DFT results

crystal; system; theory; remark; result
Co native oxide surface model: wurtzite CoO(0001), 5.7 OH/nm², all bridging; "reaction O-H* + HfCl4 → O-HfCl3* + HCl at a full inhibitor layer of (dimethylamino)trimethylsilane (bound by SiMe3(NMe2) + H* → SiC3H9* + C2H7N; 2.8 per nm²), 10 Pa gas pressure, 1.40 nm² cell"; transition-state theory on optB88-vdW//r2SCAN+rVV10; "not checked against measurements; from a constrained structure, not a true saddle; the inhibitors move aside, over an unknown barrier; the top may be a constrained point on the way into the layer; this method nearly closes the oxide's gap; with estimated vibrations"; log10 of the rate constant of the reaction from the adsorbed state in s⁻¹ (250 °C) -5.7
Si0.5Ge0.5(100)-(2×1), with one H on each dimer atom; reaction Si-H* + MoO2Cl2 → Si-Cl* + MoHO2Cl, 1.22 nm² cell, gas at 10 Pa; transition-state theory on optB88-vdW//r2SCAN+rVV10; "r2SCAN+rVV10 missed its lab check on sticking probabilities; one random arrangement of the alloy; with estimated vibrations"; log10 of the rate constant of the reaction from the adsorbed state in s⁻¹ (250 °C) 3.6
amorphous SiO2 with 4.1 OH/nm²; "reaction CoCp(CO)2 → Co(C5H5)(CO)* + CO (CoCp(CO)2 = dicarbonyl(cyclopentadienyl)cobalt) at a full inhibitor layer of bis(dimethylamino)dimethylsilane (bound by SiMe2(NMe2)2 + H* → SiC4H12N* + C2H7N; 2.1 per nm²), 10 Pa gas pressure, 1.45 nm² cell"; transition-state theory on HSE06-D3(BJ)//r2SCAN+rVV10; "not checked against measurements; its electronic state is in doubt; one patch of a glass that a learned potential made; the slab has a lower form; with estimated vibrations"; log10 of the rate constant of the reaction from the adsorbed state in s⁻¹ (250 °C) -6.3
bare Ru(0001) surface; "reaction [C5H8N]* + Hf(NMe2)4 → NMe2* + [C5H8N]Hf(NMe2)3* (Hf(NMe2)4 = tetrakis(dimethylamido)hafnium) at a full inhibitor layer of pentanenitrile (bound by BuCN → C5H8N* + ½ H2; 2.5 per nm²), 10 Pa gas pressure, 1.57 nm² cell"; transition-state theory on rev-vdW-DF2//r2SCAN+rVV10; "not checked against measurements; a structure isn't fully relaxed; from a constrained structure, not a true saddle; with estimated vibrations"; log10 of the rate constant of the reaction from the adsorbed state in s⁻¹ (250 °C) -11.5
amorphous HfO2 with 6.7 OH per nm²; "reaction O-H* + Hf(NO3)4 → O-Hf(NO3)3* + HNO3 at a full inhibitor layer of bis(dimethylamino)dimethylsilane (bound by SiMe2(NMe2)2 + H* → SiC4H12N* + C2H7N; 1.7 per nm²), 1.19 nm² cell, gas at 10 Pa"; transition-state theory on optB88-vdW//r2SCAN+rVV10; "not checked against measurements; an unconfirmed saddle; one patch of a glass that a learned potential made; with estimated vibrations"; "log10 of the rate constant of the reaction from the adsorbed state in s⁻¹ (250 °C) 12.8; log10 of the reverse rate constant in s⁻¹ (250 °C) 10.2; log10 of the reaction probability per collision (250 °C) 0.0"
bare Cu(111) surface; "reaction Ru(tmm)(CO)3 → Ru(tmm)(CO)2* + CO* (Ru(tmm)(CO)3 = tricarbonyl(trimethylenemethane)ruthenium) at a full inhibitor layer of HCOOH (bound by HCOOH → CHO2* + ½ H2; 6.7 per nm²), 10 Pa gas pressure, 1.48 nm² cell"; transition-state theory on optB88-vdW//r2SCAN+rVV10; "not checked against measurements; a lower path may exist; from a constrained structure, not a true saddle; the inhibitors move aside, over an unknown barrier; with estimated vibrations"; log10 of the rate constant of the reaction from the adsorbed state in s⁻¹ (250 °C) -4.6
bare W(110) surface; "reaction [C4H9S]* + AlEt3 → Et* + [C4H9S]AlEt2 (AlEt3 = triethylaluminium) at a full inhibitor layer of butanethiol (bound by BuSH → C4H9S* + ½ H2; 6.1 per nm²), 10 Pa gas pressure, 1.48 nm² cell"; transition-state theory on optB88-vdW//r2SCAN+rVV10; "not checked against measurements; an inhibitor lifts off the surface, over an unknown barrier; from a constrained structure, not a true saddle; with estimated vibrations"; log10 of the rate constant of the reaction from the adsorbed state in s⁻¹ (250 °C) -32.2
bare Pt(111) surface; "reaction Hf(NMe2)4 → Hf(NMe2)3* + NMe2* (Hf(NMe2)4 = tetrakis(dimethylamido)hafnium) at a full inhibitor layer of acetic acid (bound by AcOH → C2H3O2* + ½ H2; 7.2 per nm²), 10 Pa gas pressure, 1.67 nm² cell"; transition-state theory on rev-vdW-DF2//r2SCAN+rVV10; "not checked against measurements; a surface atom is drawn up, over an unknown barrier; from a constrained structure, not a true saddle; the inhibitors move aside, over an unknown barrier; with estimated vibrations"; log10 of the rate constant of the reaction from the adsorbed state in s⁻¹ (250 °C) -15.8
clean C54-TiSi2(001); "reaction Hf(NMe2)4 → C8H23HfN4* + H* (by C-H scission; Hf(NMe2)4 = tetrakis(dimethylamido)hafnium) at a full inhibitor layer of 3-hexyne (bound by hexyne → C6H9* + H*; 2.6 per nm²), 10 Pa gas pressure, 1.57 nm² cell"; transition-state theory on r2SCAN+rVV10; "not checked against measurements; the slab has a lower form; with estimated vibrations"; "log10 of the rate constant of the reaction from the adsorbed state in s⁻¹ (250 °C) -7.5; log10 of the reaction probability per collision (250 °C) -21.2"
clean TiN(100); "reaction [C2HN3]H* + RuO4 → [C2HN3]ORuO2(OH)* at a full inhibitor layer of 1,2,4-triazole (bound by triazole → C2H2N3* + ½ H2; 5.6 per nm²), 10 Pa gas pressure, 1.78 nm² cell"; transition-state theory on rev-vdW-DF2//r2SCAN+rVV10; "not checked against measurements; with estimated vibrations"; log10 of the rate constant of the reaction from the adsorbed state in s⁻¹ (250 °C) -3.6
amorphous Al2O3 with 7.2 OH/nm²; "reaction [C6H5N]H* + ZnEt2 → [C6H5N]ZnEt* + C2H6 (ZnEt2 = diethylzinc) at a full inhibitor layer of aniline (bound by aniline + OH* → C6H6N* + H2O; 4.5 per nm²), less one molecule per cell,, 10 Pa gas pressure, 1.11 nm² cell"; transition-state theory on HSE06-D3(BJ)//r2SCAN+rVV10; "not checked against measurements; an unconfirmed saddle; crowded by its periodic images; one patch of a glass that a learned potential made; the slab has a lower form; with estimated vibrations"; log10 of the rate constant of the reaction from the adsorbed state in s⁻¹ (250 °C) -2.7
Si(100)-(2×1), with one OH and one H on each dimer, and every OH on the same side of the row; reaction Si-H* + Ru(dmbd)(CO)3 → Si-Ru(CO)3(dmbd·H)* (Ru(dmbd)(CO)3 = tricarbonyl(2,3-dimethylbutadiene)ruthenium), 1.18 nm² cell, gas at 10 Pa; transition-state theory on HSE06-D3(BJ)//r2SCAN+rVV10; "r2SCAN+rVV10 missed its lab check on sticking probabilities; the saddle may be that of another motion; with estimated vibrations"; log10 of the rate constant of the reaction from the adsorbed state in s⁻¹ (250 °C) -1.0
bare Mo(110); "reaction MoCl5 → MoCl4* + Cl* at a full inhibitor layer of pinacolborane (bound by HBpin → BC6H12O2* + ½ H2; 2.6 per nm²), 1.54 nm² cell, gas at 10 Pa"; transition-state theory on rev-vdW-DF2//r2SCAN+rVV10; "not checked against measurements; each molecule is taken to wait as the bound ion; from a constrained structure, not a true saddle; the adsorbed precursor is ionized, so this holds only at about one per cell; the top may be a constrained point on the way into the layer; with estimated vibrations"; log10 of the rate constant of the reaction from the adsorbed state in s⁻¹ (400 °C) -1.4
amorphous Si2N2O (1.7 NH2/nm², 3.4 OH/nm², 3.4 NH/nm²); reaction N-H* + RuCp2 → N-Ru(C5H5)* + CpH (RuCp2 = bis(cyclopentadienyl)ruthenium), 10 Pa gas pressure, 1.18 nm² cell; transition-state theory on HSE06-D3(BJ)//r2SCAN+rVV10; "r2SCAN+rVV10 missed its lab check on sticking probabilities; its edge-sharing tetrahedra may be unusually reactive; one patch of a glass that a learned potential made; the slab has a lower form; with estimated vibrations"; log10 of the rate constant of the reaction from the adsorbed state in s⁻¹ (250 °C) -10.9
amorphous MoO3 with 4.1 OH per nm² (a model of molybdenum's native oxide); reaction O-H* + RuCp2 → O-Ru(C5H5)* + CpH (RuCp2 = bis(cyclopentadienyl)ruthenium), 1.46 nm² cell, gas at 10 Pa; transition-state theory on HSE06-D3(BJ)//r2SCAN+rVV10; "r2SCAN+rVV10 missed its lab check on sticking probabilities; a structure isn't fully relaxed; an electron probably moves on adsorption; an upper limit; from a constrained structure, not a true saddle; its electronic state is in doubt; one patch of a glass that a learned potential made; the adsorbed molecule is an ion; with estimated vibrations"; log10 of the rate constant of the reaction from the adsorbed state in s⁻¹ (250 °C) -17.8
bare Co(0001); "reaction Ru(EtCp)2 → C14H17Ru* + H* (by C-H scission; Ru(EtCp)2 = bis(ethylcyclopentadienyl)ruthenium) at a full inhibitor layer of butanal (bound by butanal → C4H7O* + ½ H2; 6.1 per nm²), less one molecule per cell,, 1.47 nm² cell, gas at 10 Pa"; transition-state theory on rev-vdW-DF2//r2SCAN+rVV10; "not checked against measurements; the reference layer relaxed to a lower form; with estimated vibrations"; log10 of the rate constant of the reaction from the adsorbed state in s⁻¹ (250 °C) -1.4